Simulation summary

Within ωB97M-V//ωB97X-D3(BJ), the gas-phase dissociative ionization e⁻ + AcOEt → OAc⁺ (rearranged) + C2H5 + 2 e⁻ (parent molecule: ethyl acetate) is found to have a thermochemical threshold energy at 0 K of 11.43 eV.

Within transition-state theory on RPBE with r2SCAN+rVV10's prefactor, a single Ru adatom at an A step (with a square microfacet) of Ag(111) (remark: the same calculation in r2SCAN+rVV10 missed its lab check on barriers; the adatom is metastable, as it's lower once it enters or rearranges the surface) is found to have a rate per path of descending the step by a hop (25 °C) of 500 s⁻¹, a rate per path of descending the step by a hop (100 °C) of 43000 s⁻¹, a rate per path of descending the step by a hop (250 °C) of 6.8e+06 s⁻¹ and a rate per path of descending the step by a hop (400 °C) of 1.1e+08 s⁻¹.

Within B2GP-PLYP-D3(BJ)//ωB97X-D3(BJ), electron-impact cracking of GeCl₃(O₂CH) gas to GeCl₂(O₂CH)⁺ + Cl + 2e⁻ (remark: not checked against measurements) is found to have a thermochemical threshold energy at 0 K of 11.36 eV.

Copper interstitial migration in tantalum (#136) was studied in PBEsol on r2SCAN geometries (remark: not checked against measurements), where its solution energy at the highest saddle (against bulk Cu) equals 3.34 eV.

Within HSE06, Ti on C's site in C (Fd-3m) (charge -1, spin 1/2, about D2d symmetry) is found to have a net spin on all the C atoms of 0.26 electrons and a net spin on all the Ti atoms of 0.74 electrons.

Within r2SCAN+rVV10, one N2 molecule in amorphous Si2N2O (at one cell's lowest site, centred 2.62 Å from the nearest atom of the undisturbed glass, closest contact N to O 2.55 Å, at rest) (remark: a learned potential made the glass; for the intact gas, which may also react with the glass) is found to have a harmonic wavenumber of the guest with the glass held still (highest mode) of 2480 cm-1, a harmonic wavenumber of the guest with the glass held still (2nd highest mode) of 240 cm-1, a harmonic wavenumber of the guest with the glass held still (3rd highest mode) of 200 cm-1, a harmonic wavenumber of the guest with the glass held still (4th highest mode) of 140 cm-1, a harmonic wavenumber of the guest with the glass held still (5th highest mode) of 120 cm-1 and a harmonic wavenumber of the guest with the glass held still (6th highest mode) of 80 cm-1.

molybdenum (#229) ([110] tensile deformation with full transverse and shear relaxation) was studied in r²SCAN (remark: past the first instability in r2SCAN), where its stiffness of the softest long-wavelength acoustic wave (at 22.5% tensile strain) equals -6.9 GPa and its stiffness of the softest long-wavelength acoustic wave (at 25% tensile strain) equals -21.2 GPa.

Within HSE06 on r2SCAN geometries, an O vacancy (charge +1; the missing O was bonded to 1 In and 2 Ga; nearest metals Ga at 1.8 Å, Ga at 1.8 Å, In at 2.3 Å, Zn at 3.1 Å and Ga at 3.4 Å) in amorphous In-Ga-Zn oxide (In:Ga:Zn = 1:1:2) (remark: not checked against measurements; a learned potential made the glass; this form is never the stable one in HSE06) is found to have a standard deviation of the whole ESR pattern from In, Ga and H hyperfine splittings of 39.3 mT, a standard deviation of the whole ESR pattern from In, Ga and H hyperfine splittings (without the nucleus that adds most) of 19.1 mT and a participation ratio of the spin (as a share of a cell of about 160 atoms) of 0.058.